PBEsol run on C2Ge2TaV2 (space group P-3m1, trigonal) finished: mean atomic volume = 12.5 Å³/atom
r2SCAN+rVV10 run on Co2GaSbTa2 (space group P-4m2, tetragonal) finished: D_calc = 11.50 g/cm³, decomposition energy (negative if stable) = 23 meV/atom, cohesive energy E_c = 5.74 eV per atom
r2SCAN+rVV10 run on NiO14Re2WZn2 (space group P-31c, trigonal) finished: net magnetic moment μ = 0.00 μ_B/atom
the study of doping limits (r2SCAN, against HSE06's band edges) run on InLiNiZr (space group F-43m, cubic) finished: p-type pinning energy relative to the VBM = -0.26 eV, E_CBM − E_pin for n-type doping = 0.09 eV
r2SCAN+U run on Al2Co3O6 (space group C2/m, monoclinic) finished: calculated E_gap = 2.56 eV
r²SCAN run on CaNb2O4 (space group Cmm2, orthorhombic), He interstitial (He_i) finished: He binding energy (one added atom) = -0.49 eV, effective volume of one added helium atom = 2.0 Å³, Δμ_tot of the cell upon incorporation of a single He atom = 0.00 μ_B
HSE06 run on C4CoLiO4 (space group P-43m, cubic) finished: calculated smallest valence-to-conduction band separation at the same k-point = 5.40 eV
r²SCAN run on RbBa4Nb13O22 (space group I4mm) finished: Young's modulus = 231 GPa
r2SCAN+U run on NiO24Ti11 (space group Immm, orthorhombic) finished: mean atomic volume = 10.3 Å³/atom
r2SCAN+rVV10 run on AlBa2S4Tl (space group Pnma, orthorhombic) finished: formation energy = -1.77 eV per atom
r²SCAN run on LuNb3O6 (space group P6_3/mcm, hexagonal) finished: D_calc = 7.29 g/cm³, decomposition energy (negative if stable) = -27 meV/atom, cohesive energy E_c = 7.01 eV per atom
r2SCAN+rVV10 run on Al3InS4 (space group P6_3/mmc, hexagonal) finished: calculated smallest valence-to-conduction band separation at the same k-point = 1.70 eV
r²SCAN run on AgNbNi (space group P4/nmm, tetragonal) finished: mean atomic volume = 15.2 Å³/atom
r²SCAN run on Mg4Al6S13 (space group I-43m) finished: calculated smallest valence-to-conduction band separation at the same k-point = 3.45 eV
RPBE run on PtAg2 (space group P-3m1), slab: large (remark: −1.20 eV on another face) finished: E_ad of S using RPBE = -0.13 eV
HSE06 run on Bi3SCl7 (space group P3m1) finished: calculated E_gap = 3.32 eV
r²SCAN run on Cu17NiP9 (space group I-4m2, tetragonal), (100) facet, spin-unpolarized finished: electron work function = 4.75 eV
r2SCAN+rVV10 run on Li2MgCl4 (space group Imma), (100) surface finished: surface energy per unit area = 0.39 J m⁻²
r2SCAN+rVV10 run on Ca2Cl7Cs3 (space group I4/mmm, tetragonal) finished: bulk modulus = 24 GPa
r²SCAN run on NiP6Rh (space group C2/m, monoclinic) finished: maximum on-site magnetic moment = 0.13 μ_B, saturation magnetization = 0.02 T, magnitude of the spin polarisation of the Fermi-level density of states = 5 %
r²SCAN run on Y2O2(CN2) (space group P-3m1) finished: r2SCAN-calculated ε_inf = 3.80
r²SCAN run on AlCuNi5Pt10Zn3 (space group Pm, monoclinic) finished: maximum on-site magnetic moment = 0.90 μ_B, saturation magnetization = 0.26 T, magnitude of the spin polarisation of the Fermi-level density of states = 41 %, energy gain of the FM state over the most stable alternative spin configuration = 5 meV per magnetic atom
r²SCAN run on Pd2Pt6Sc3Sn4 (space group R-3m, rhombohedral), (02-21) facet finished: surface energy per unit area = 1.03 J m⁻²
r²SCAN run on actinium trifluoride (AcF3) (space group P6_3/mmc, hexagonal), (0001) facet finished: surface energy per unit area = 0.61 J m⁻²
r2SCAN+rVV10 run on Ag2HfS3 (space group P31m) finished: bulk modulus = 79 GPa
r²SCAN run on Ca3Cu2Al2O5S2 (space group I4/mmm), (105) surface (remark: may be polar) finished: surface energy per unit area = 1.20 J m⁻²
r²SCAN run on Pd2AuAl (space group P4/mmm), (001) surface finished: surface energy per unit area = 1.28 J m⁻²
r2SCAN, with faces that a learned potential relaxed and DFT didn't run on Be3Al2Si6O18 (space group P6/mcc) finished: 5 nm particle formation energy from slabs optimized with a machine learning potential rather than DFT = -2.894 eV per atom
r2SCAN+U run on TiV4O12 (space group P213) finished: D_calc = 2.75 g/cm³, decomposition energy (negative if stable) = 41 meV/atom
r²SCAN run on Au12C25V36 (space group P31m, trigonal) finished: formation energy = -0.51 eV per atom
HSE06 run on Cs16PbSe24Th7 (space group Cm, monoclinic) finished: formation energy = -1.60 eV per atom
r²SCAN run on LiO2Y (space group R-3m, rhombohedral) finished: calculated E_gap = 4.99 eV